DFT results

According to r²SCAN+rVV10, CuAu(101)/rock salt-structured magnesium oxide (001) has an interlayer distance at the interface of 2.75 angstrom.
At the r²SCAN+rVV10 level, cerium(001)/cubic perovskite-structured potassium magnesium fluoride (110) shows an interlayer distance at the interface of 1.79 angstrom.
At the r²SCAN+rVV10 level, yttrium(0001)/rock salt-structured magnesium oxide (001) shows an interlayer distance at the interface of 2.59 angstrom.
At the r²SCAN+rVV10 level, antimony(0001)/Si-terminated X1 oxyorthosilicate-structured lanthanum oxyorthosilicate (010) shows an interlayer distance at the interface of 2.44 angstrom.
According to r²SCAN+rVV10, Ni(001) on WO3(001) (monoclinic tungsten trioxide structure) has an interlayer distance at the interface of 1.46 angstrom.
At the r²SCAN+rVV10 level, gallium(010)/orthorhombic perovskite-structured yttrium orthoaluminate (001) shows an interlayer distance at the interface of 1.73 angstrom.
According to r²SCAN+rVV10, iridium(111)/B-type pentoxide-structured tantalum pentoxide (111) has an interlayer distance at the interface of 1.93 angstrom.
At the r²SCAN+rVV10 level, titanium aluminide (101)/MnP-structured platinum silicide (111) shows an interlayer distance at the interface of 1.86 angstrom.